First-principles data

PBEsol predicts that SrCu2N2(110) (P2/m) (7.5 Å film) has a mean distance to the nearest neighbour of 1.981 Å, a distance between the film's outermost nuclei of 5.315 Å and a shortest distance between two atoms of 1.806 Å.
r2SCAN+rVV10 predicts that a two-dimensional (2D) nanosheet of ZrSnS4 (P2/m) (5 layers) has a mean distance to the nearest neighbour of 2.556 Å, a height between the outermost atoms of 26.62 Å and a mean spacing of the layers of 5.926 Å.
PBEsol gives the (010) surface of ZrPtGe2 (Pmn21) (18.6 Å film) a mean distance to the nearest neighbour of 2.588 Å, a distance between the film's outermost nuclei of 17.12 Å and a shortest distance between two atoms of 2.499 Å.
PBEsol predicts that Ga3AlP2As2(010) (Cm) (9.8 Å film) has a mean distance to the nearest neighbour of 2.366 Å, a distance between the film's outermost nuclei of 8.434 Å and a shortest distance between two atoms of 2.319 Å.
PBE gives MnNiP(010) (Pnma) (6.9 Å film) a mean distance to the nearest neighbour of 2.262 Å, a distance between the film's outermost nuclei of 5.425 Å and a shortest distance between two atoms of 2.186 Å.
PBEsol predicts that TiGeO4(001) (P2_1/c) (9.8 Å film) has a mean distance to the nearest neighbour of 1.840 Å, a distance between the film's outermost nuclei of 8.869 Å and a shortest distance between two atoms of 1.791 Å.
PBE predicts that B5N2P3(010) (Imm2) (7.4 Å film) has a mean distance to the nearest neighbour of 1.692 Å, a distance between the film's outermost nuclei of 6.254 Å and a shortest distance between two atoms of 1.516 Å.
PBE gives the (111) surface of NiTi2 (Fm-3m) (13.5 Å film) a mean distance to the nearest neighbour of 2.517 Å, a distance between the film's outermost nuclei of 11.72 Å and a shortest distance between two atoms of 2.506 Å.
PBE predicts that Cd3ZnSe2Te2(11-20) (P3m1) (6.7 Å film) has a mean distance to the nearest neighbour of 2.626 Å, a distance between the film's outermost nuclei of 5.120 Å and a shortest distance between two atoms of 2.407 Å.
PBE gives CoNi2Si6(100) (I4/mmm) (3.8 Å film) a mean distance to the nearest neighbour of 2.276 Å, a distance between the film's outermost nuclei of 2.831 Å and a shortest distance between two atoms of 2.211 Å.
PBE gives rocksalt CdSe(001) (14.3 Å film) a mean distance to the nearest neighbour of 2.816 Å, a distance between the film's outermost nuclei of 11.65 Å and a shortest distance between two atoms of 2.762 Å.
PBEsol gives Ti3Ag(0001) (P6_3/mmc) (9.6 Å film) a mean distance to the nearest neighbour of 2.802 Å, a distance between the film's outermost nuclei of 7.107 Å and a shortest distance between two atoms of 2.774 Å.
PBE predicts that ScAlGaN3(010) (C2/c) (9.3 Å film) has a mean distance to the nearest neighbour of 2.039 Å, a distance between the film's outermost nuclei of 7.587 Å and a shortest distance between two atoms of 1.979 Å.
PBEsol gives the (100) surface of D022 TiAl3 (I4/mmm) (5.7 Å film) a mean distance to the nearest neighbour of 2.703 Å, a distance between the film's outermost nuclei of 3.884 Å and a shortest distance between two atoms of 2.662 Å.
r²SCAN predicts that a two-dimensional (2D) nanosheet of Pt3Se2S4 has a mean distance to the nearest neighbour of 2.417 Å, a height between the outermost atoms of 2.736 Å, a lattice constant a of 6.216 Å, a lattice constant b of 10.77 Å and a mean distance from Pt to its 6 nearest neighbours of 2.430 Å.
PBEsol predicts that the (001) surface of CuTaS3 (Pnma) (11.7 Å film) has a mean distance to the nearest neighbour of 2.264 Å, a distance between the film's outermost nuclei of 9.637 Å and a shortest distance between two atoms of 2.244 Å.
PBEsol gives the (0001) surface of ilmenite-type LiNbO3 (R-3) (4.7 Å film) a mean distance to the nearest neighbour of 1.898 Å, a distance between the film's outermost nuclei of 3.103 Å and a shortest distance between two atoms of 1.891 Å.
PBE gives the (100) surface of ZrTiO4 (C2/m) (5.1 Å film) a mean distance to the nearest neighbour of 1.973 Å, a distance between the film's outermost nuclei of 3.982 Å and a shortest distance between two atoms of 1.892 Å.
PBE+D3(BJ) predicts that a two-dimensional (2D) nanosheet of TaSe2 (P6_3/mmc) (3 layers) has a mean distance to the nearest neighbour of 2.596 Å, a height between the outermost atoms of 16.09 Å and a mean spacing of the layers of 6.358 Å.
PBEsol gives ordered Ga0.75Al0.25Sb(11-20) (P3m1) (4.3 Å film) a mean distance to the nearest neighbour of 2.602 Å, a distance between the film's outermost nuclei of 2.766 Å and a shortest distance between two atoms of 2.597 Å.
PBEsol predicts that rocksalt ZrN(001) (20.5 Å film) has a mean distance to the nearest neighbour of 2.243 Å, a distance between the film's outermost nuclei of 18.31 Å and a shortest distance between two atoms of 2.143 Å.
PBEsol predicts that TaNbC(11-20) (P3m1) (7.8 Å film) has a mean distance to the nearest neighbour of 2.112 Å, a distance between the film's outermost nuclei of 6.066 Å and a shortest distance between two atoms of 2.082 Å.
PBEsol predicts that face-centered tetragonal In(100) (5.0 Å film) has a mean distance to the nearest neighbour of 3.276 Å and a distance between the film's outermost nuclei of 3.361 Å.
PBEsol predicts that Ti2Pt2GeSi(11-20) (R3m) (6.2 Å film) has a mean distance to the nearest neighbour of 2.468 Å, a distance between the film's outermost nuclei of 4.390 Å and a shortest distance between two atoms of 2.395 Å.
PBEsol gives PtGeO3(010) (Cc) (11.7 Å film) a mean distance to the nearest neighbour of 1.891 Å, a distance between the film's outermost nuclei of 10.39 Å and a shortest distance between two atoms of 1.817 Å.
rev-vdW-DF2 gives a sheet of BN (Fmm2) (5 layers) a mean distance to the nearest neighbour of 1.450 Å and a mean spacing of the layers of 3.318 Å.
PBEsol gives IrRhPd2(010) (C2/m) (4.1 Å film) a mean distance to the nearest neighbour of 2.581 Å, a distance between the film's outermost nuclei of 2.719 Å and a shortest distance between two atoms of 2.413 Å.
PBEsol predicts that Rh2CdSn(110) (Fm-3m) (6.8 Å film) has a mean distance to the nearest neighbour of 2.699 Å, a distance between the film's outermost nuclei of 4.999 Å and a shortest distance between two atoms of 2.635 Å.
PBE gives NbMnB2(010) (Amm2) (9.6 Å film) a mean distance to the nearest neighbour of 2.004 Å, a distance between the film's outermost nuclei of 7.866 Å and a shortest distance between two atoms of 1.660 Å.
PBEsol predicts that CV2(10-10) (P-3m1) (9.9 Å film) has a mean distance to the nearest neighbour of 1.987 Å, a distance between the film's outermost nuclei of 8.559 Å and a shortest distance between two atoms of 1.944 Å.
PBE gives the (010) surface of TiSi (Cmmm) (6.3 Å film) a mean distance to the nearest neighbour of 2.633 Å, a distance between the film's outermost nuclei of 4.188 Å and a shortest distance between two atoms of 2.632 Å.
PBEsol predicts that Li4BaN2(110) (I4_1/amd) (6.8 Å film) has a mean distance to the nearest neighbour of 2.032 Å, a distance between the film's outermost nuclei of 7.622 Å and a shortest distance between two atoms of 1.885 Å.